First-principles data

HSE06 at r2SCAN's lattice run on 3C-SiC (space group F-43m), complex of P at the Si position and a vacancy on the C sublattice, 3C polytype, charge +2, C3v symmetry, atom: the defect's P, with 3 C as neighbours finished: single-atom (Einstein) wavenumber (stiffest axis, with all other atoms held) = 470 cm-1